{"compound": "amorphous InGaZnO4 of low density (5.24 g/cm³)", "system": "Ga atom (bonded to 5 O; to 4 O without the defect; 2.56 Å from the defect) at an O vacancy (charge 0; the missing O was bonded to 2 Ga and 1 Zn; nearest metals Zn at 1.5 Å, Ga at 1.5 Å, Ga at 2.6 Å, In at 3.3 Å and In at 3.8 Å)", "method": "HSE06 on r2SCAN geometries", "remark": "such values missed their lab check; a learned potential made the glass; includes a lasting rearrangement of the glass", "⁷¹Ga quadrupole coupling constant (C_Q) [MHz]": 19.1}